DFT results

YBi₂O₄Te (P4/mmm) was studied in r²SCAN, where its 2p-projected electron count per O site in the occupied bands equals 5.0, its DOS-weighted average of E − EF over occupied O 2p states equals -3.35 eV, its 5s-projected electron count per Te site in the occupied bands equals 1.9, its DOS-weighted average of E − EF over occupied Te 5s states equals -10.28 eV, its 5p-projected electron count per Te site in the occupied bands equals 4.4 and its DOS-weighted average of E − EF over occupied Te 5p states equals -1.48 eV.
Within r2SCAN+U, doubly ordered perovskite NaHoNiWO₆ is found to have a C11 of 244 GPa, a C12 of 115 GPa, a C13 of 98.2 GPa, a C22 of 254 GPa, a C23 of 104 GPa and a C33 of 242 GPa.